Computed values

Compound, System, Method, Remark, Result
amorphous In-Ga-Zn-O (In:Ga:Zn = 2:1:3), "O atom (bonded to 1 In, 2 Ga and 1 Zn; 3.53 Å from the defect) at an O vacancy (charge 0; the missing O was bonded to 1 In, 1 Ga and 2 Zn; nearest metals Zn at 1.6 Å, Zn at 1.6 Å, In at 2.0 Å, Ga at 2.3 Å and Zn at 3.3 Å)", LAK on r2SCAN geometries, "such values missed their lab check; a learned potential made the glass; the sign means little, as η is near 1", ¹⁷O C_Q -2.09 MHz
a-Ga-Zn-O (cation ratio Ga:Zn = 1:1), "O atom (bonded to 2 Ga and 1 Zn; 2.92 Å from the defect) at an O vacancy (charge 0; the missing O was bonded to 3 Ga; nearest metals Ga at 1.5 Å, Ga at 1.9 Å, Ga at 2.1 Å, Zn at 3.2 Å and Zn at 3.6 Å)", HSE06 on r2SCAN geometries, such values missed their lab check; a learned potential made the glass; includes a lasting rearrangement of the glass, ¹⁷O C_Q 5.46 MHz
amorphous In-Ga-Zn-O (In:Ga:Zn = 2:1:2), "O atom (bonded to 4 In; 3.40 Å from the defect) at an O vacancy holding two H (charge 0; as two H on metals; the missing O was bonded to 1 In, 1 Ga and 1 Zn; nearest metals Ga at 1.7 Å, Zn at 2.1 Å, In at 2.2 Å, Zn at 3.4 Å and Ga at 3.5 Å)", LAK on r2SCAN geometries, such values missed their lab check; a learned potential made the glass, ¹⁷O C_Q -2.33 MHz
a-In-Ga-O (cation ratio In:Ga = 1:5), "O atom (bonded to 1 In and 2 Ga at 1.88 to 2.16 Å), defect-free, quenched sample 3", r2SCAN with semicore states, such values missed their lab check; a learned potential made the glass, ¹⁷O C_Q 6.60 MHz
amorphous In-Ga-Zn-O (In:Ga:Zn = 1:4:1), "O atom (bonded to 2 Ga and 1 Zn at 1.87 to 1.92 Å), defect-free, quenched sample 6", r2SCAN with semicore states, such values missed their lab check; a learned potential made the glass, ¹⁷O C_Q 6.37 MHz
a-Ga-Zn-O (cation ratio Ga:Zn = 2:1), "O atom (bonded to 2 Ga and 2 Zn; to 2 Ga and 1 Zn without the defect; 3.61 Å from the defect) at interstitial H (charge -1; as H on metal; nearest metals Zn at 1.7 Å, Ga at 1.7 Å, Ga at 3.2 Å, Ga at 3.3 Å and Ga at 3.4 Å)", HSE06 on r2SCAN geometries, such values missed their lab check; a learned potential made the glass; usually not the lowest form at this charge; includes a lasting rearrangement of the glass, ¹⁷O C_Q 3.92 MHz
amorphous In-Ga-Zn-O (In:Ga:Zn = 1:2:1), "O atom (bonded to 3 Ga and 1 Zn at 1.88 to 2.29 Å), defect-free, quenched sample 8", r2SCAN with semicore states, such values missed their lab check; a learned potential made the glass, ¹⁷O C_Q 3.36 MHz
a-In-Ga-O (cation ratio In:Ga = 1:2), "O atom (bonded to 3 Ga; 2.77 Å from the defect) at interstitial H (charge +1; as a hydroxyl; nearest metals Ga at 2.2 Å, Ga at 2.4 Å, Ga at 2.5 Å, In at 2.9 Å and Ga at 3.3 Å)", DFT-r2SCAN, such values missed their lab check; a learned potential made the glass, ¹⁷O C_Q 6.68 MHz; η_Q 0.06